When LiPd2Tl (I4/mmm) (r²SCAN geometry) is calculated with HSE06, the ballistic conductance per unit area across the (001) plane is 0.833 ×10¹⁵ S/m², the ballistic conductance per unit area across the (100) plane is 0.452 ×10¹⁵ S/m², the ballistic conductance per unit area across the (110) plane is 0.522 ×10¹⁵ S/m², the ballistic conductance per unit area across the (101) plane is 0.578 ×10¹⁵ S/m² and the ballistic conductance per unit area across the (111) plane is 0.552 ×10¹⁵ S/m².